First-principles data

Calculations on rhombohedral Ir2Cu3 in R-3m, rhombohedral with DFT-LDA (remark: doubtful: it includes the strain energy of another functional's geometry) yield a heat of formation of 0.10 eV/atom.
Calculations on rhombohedral KTlI2 in R-3m, rhombohedral with hybrid DFT (HSE06) yield a heat of formation of -1.25 eV/atom.